First-principles data

Calculations on the Ga₂Pt₂Ba (110) surface [P2₁/c, #14] with r2SCAN yield a molecular H₂ adsorption energy (DFT, r2SCAN) of -0.09 eV.
Calculations on the (112) surface of LaSeS [P21/c] with r2SCAN yield a molecular H₂ adsorption energy (DFT, r2SCAN) of -0.10 eV.
Calculations on the (110) surface of barium bismuth niobate (BaBi₂Nb₂O₉) [Cmc2₁, #36] with r2SCAN yield a molecular H₂ adsorption energy (DFT, r2SCAN) of -0.08 eV.
With r2SCAN, we obtain for the (110) surface of AlTi2O5 [Cmcm] a molecular H₂ adsorption energy (DFT, r2SCAN) of -0.16 eV.
Calculations on the rhombohedral lanthanum aluminate (112̄0) surface [R3̄c, #167] with r2SCAN yield a molecular H₂ adsorption energy (DFT, r2SCAN) of -0.10 eV.
Calculations on the spinel MgEr₂Se₄ (310) surface with r2SCAN yield a molecular H₂ adsorption energy (DFT, r2SCAN) of -0.23 eV.
With r2SCAN, we obtain for the SnTi₂N (101̄0) surface [P6₃/mmc, #194] a molecular H₂ adsorption energy (DFT, r2SCAN) of -0.25 eV.
Calculations on the Ga₃Ca₂ (331) surface [Fdd2, #43] with r2SCAN yield a molecular H₂ adsorption energy (DFT, r2SCAN) of -0.11 eV.